First-principles data

Within r2SCAN with HSE06 band edges, arsenic on the zinc site in ordered Mg₀.₁₂₅Zn₀.₈₇₅Se [F-43m] (chemically ordered alloy, 4b site, 4 Se neighbors, mean bond length 2.47 Å) (remark: a charge may not be stable) is found to have an upper limit of the stable charge-state range of 2 e. Within HSE06 hybrid DFT, Ce on Li's site in ferroelectric LiTaO3 [R3c] (remark: a further charge may be stable; not checked against measurements) is found to have an upper limit of the stable charge-state range of 3 e and a lowest thermodynamically stable charge state of 0.00 e. Oxygen at an interstitial site in cubic cadmium(II) telluride was studied in r2SCAN+rVV10 with HSE06 band edges (remark: a lower state may be missing; a further charge may be stable), where its upper limit of the stable charge-state range equals 0.00 e and its lowest thermodynamically stable charge state equals -2 e. Nickel at an interstitial site in Al₇BN₈ [Cm] (atomically ordered alloy) was studied in HSE06 hybrid DFT (remark: a lower state may be missing; a further charge may be stable; this method missed its lab check), where its upper limit of the stable charge-state range equals 2 e. Within DD-RSH-CAM, gadolinium on the hafnium site in tetragonal hafnium(IV) oxide (remark: this method missed its lab check) is found to have an upper limit of the stable charge-state range of 1 e and a lowest thermodynamically stable charge state of -1 e. Boron on the lead site in rock salt lead monoselenide [Fm-3m] was studied in r2SCAN+rVV10 with HSE06 band edges (remark: this method missed its lab check), where its upper limit of the stable charge-state range equals 1 e and its lowest thermodynamically stable charge state equals 0.00 e. Silver on the silicon site in hafnium(IV) silicate [I4₁/amd] was studied in r2SCAN with HSE06 band edges (remark: a further charge may be stable), where its upper limit of the stable charge-state range equals 1 e and its lowest thermodynamically stable charge state equals -3 e. Interstitial H in luzonite Ga3AlAs4 [P-43m] (an ordered alloy) was studied in HSE06 hybrid DFT (remark: a lower state may be missing), where its upper limit of the stable charge-state range equals 1 e and its lowest thermodynamically stable charge state equals -1 e. Mn on Al's site in ScAl7N8 [Cm] (an ordered alloy, on the 2a site with 4 N neighbours at a mean 1.91 Å) was studied in DD-RSH-CAM (remark: a charge may not be stable; the carriers may be the host's own; this method missed its lab check), where its upper limit of the stable charge-state range equals 4 e. Nb on Al's site in Ga7AlAs8 [F-43m] (an ordered alloy) was studied in r2SCAN with HSE06 band edges (remark: a charge may not be stable), where its upper limit of the stable charge-state range equals 2 e. Within HSE06 hybrid DFT, lithium on the aluminum site in magnesium aluminium oxide spinel [Fd-3m] is found to have an upper limit of the stable charge-state range of 1 e and a lowest thermodynamically stable charge state of -2 e. Si-for-Se substitution in a freestanding 1T-phase HfSe₂ monolayer was studied in dielectric-dependent range-separated hybrid r2SCAN, where its largest stable q (signed) equals 2 e and its minimum stable charge state equals -2 e. Germanium on the sulfur site in orthorhombic diantimony trisulfide (Wyckoff position 4c, coordinated by 3 Sb at an average distance of 2.75 Å) was studied in HSE06 hybrid DFT (remark: a further charge may be stable), where its upper limit of the stable charge-state range equals 4 e and its lowest thermodynamically stable charge state equals -2 e. Platinum on the gallium site in ordered Ga₀.₅Al₀.₅Sb [P-4m2] (atomically ordered alloy) was studied in HSE06 hybrid DFT (remark: a lower state may be missing; a charge may not be stable), where its upper limit of the stable charge-state range equals 1 e. Within HSE06 hybrid DFT, iron on the aluminum site in ordered AlSb₀.₁₂₅As₀.₈₇₅ [F-43m] (site 16e of an ordered alloy, neighbours 3×As and 1×Sb, ⟨d⟩ = 2.49 Å) (remark: a further charge may be stable; this method missed its lab check) is found to have an upper limit of the stable charge-state range of 0.00 e and a lowest thermodynamically stable charge state of -1 e. Magnesium at an interstitial site in ordered GeSe₀.₂₅S₀.₇₅ [P-1] (atomically ordered alloy) was studied in DD-RSH-CAM (remark: a further charge may be stable; a lower state may be missing; this method missed its lab check), where its upper limit of the stable charge-state range equals 2 e. Iridium on the tantalum site in orthorhombic strontium bismuth tantalum oxide [Cmc2₁] was studied in HSE06 hybrid DFT (remark: the carriers may be the host's own; a charge may not be stable; a further charge may be stable), where its upper limit of the stable charge-state range equals 4 e. Within HSE06 hybrid DFT, interstitial Ag in cubic La2O3 [Ia-3] (remark: a further charge may be stable; a lower state may be missing; the carriers may be the host's own; this method missed its lab check) is found to have an upper limit of the stable charge-state range of 3 e. Within HSE06 hybrid DFT, As on O's site in rhombohedral BaTiO3 [R3m] (remark: not checked against measurements) is found to have an upper limit of the stable charge-state range of 7 e. Interstitial W in BiSbTe3 [P2/m] (an ordered alloy) was studied in DD-RSH-CAM (remark: a lower state may be missing; a further charge may be stable; this method missed its lab check), where its upper limit of the stable charge-state range equals 3 e and its lowest thermodynamically stable charge state equals 0.00 e. Within DD-RSH-CAM, interstitial Co in monoclinic As2Se3 [P21/c] (remark: a lower state may be missing; this method missed its lab check) is found to have an upper limit of the stable charge-state range of 2 e and a lowest thermodynamically stable charge state of -1 e. Manganese on the boron site in cubic boron monoarsenide [F-43m] was studied in HSE06 hybrid DFT (remark: this method missed its lab check), where its upper limit of the stable charge-state range equals 1 e and its lowest thermodynamically stable charge state equals -1 e. Calcium on the indium site in wurtzite indium mononitride was studied in r2SCAN with HSE06 band edges (remark: a further charge may be stable; this method missed its lab check), where its upper limit of the stable charge-state range equals 0.00 e and its lowest thermodynamically stable charge state equals -1 e. Within r2SCAN+rVV10 with HSE06 band edges, Ca on Al's site in AlSb [F-43m] (remark: a charge may not be stable; this method missed its lab check) is found to have an upper limit of the stable charge-state range of 1 e. Gadolinium on the cadmium site in wurtzite cadmium monosulfide was studied in r2SCAN+rVV10 with HSE06 band edges (remark: this method missed its lab check), where its upper limit of the stable charge-state range equals 1 e and its lowest thermodynamically stable charge state equals 0.00 e. Within r2SCAN+rVV10 with HSE06 band edges, arsenic on the magnesium site in ordered Mg₀.₅Zn₀.₅Se [P-4m2] (atomically ordered alloy) is found to have an upper limit of the stable charge-state range of 2 e and a lowest thermodynamically stable charge state of -1 e. Molybdenum on the carbon site in silicon carbodiimide nitride [Aea2] was studied in DD-RSH-CAM (remark: a further charge may be stable), where its upper limit of the stable charge-state range equals 2 e. Strontium on the molybdenum site in 2H-molybdenum(IV) selenide [P6₃/mmc] was studied in r2SCAN+rVV10 with HSE06 band edges (remark: a further charge may be stable), where its upper limit of the stable charge-state range equals 0.00 e and its lowest thermodynamically stable charge state equals -2 e. Within r2SCAN+rVV10 with HSE06 band edges, sulfur on the arsenic site in ordered AlSb₀.₅As₀.₅ [P-4m2] (atomically ordered alloy) (remark: a further charge may be stable; this method missed its lab check) is found to have an upper limit of the stable charge-state range of 1 e and a lowest thermodynamically stable charge state of 0.00 e. Sr on Sc's site in cubic Sc2O3 [Ia-3] (on the 8a site with 6 O neighbours at a mean 2.12 Å) was studied in DD-RSH-CAM (remark: this method missed its lab check), where its upper limit of the stable charge-state range equals 1 e. Potassium on the boron site in c-boron monophosphide was studied in r2SCAN with HSE06 band edges, where its upper limit of the stable charge-state range equals 1 e. Within r2SCAN+rVV10 with HSE06 band edges, interstitial Pd in In3AlAs4 [P-43m] (an ordered alloy) (remark: a lower state may be missing) is found to have an upper limit of the stable charge-state range of 1 e and a lowest thermodynamically stable charge state of 0.00 e.